At the HSE06 ΔSCF on r2SCAN+rVV10 geometries level, an O atom (in C5H13O2Si; bonded to C and Si, and to Hf of the surface; one of 2 alike) of the adsorbed product of the step O-H* + Si(nPr)(OMe)3 → O-Si(nPr)(OMe)2* + MeOH on hydroxylated m-HfO$_{2}$(-111) with terminal and bridging OH coverages of 2.3 and 2.3 nm⁻² (areal coverage of 0.76 per square nanometer) (remark: its lab check passed, but had no case like this; the product may have lower forms) shows a core-level O 1s binding energy (from the vacuum level of the adsorbate-free surface, calibrated to one measured line) of 537.32 eV and a core-level O 1s binding-energy shift (relative to the substrate's own line) of 2.13 eV.

At the ωB97M-V//ωB97X-D3(BJ) level, the gas-phase dissociative ionization e⁻ + InMe3(NMe3) → InMe2(NMe3) + CH3⁺ + 2 e⁻ (remark: not checked against measurements) shows a thermochemical threshold energy at 0 K of 12.63 eV.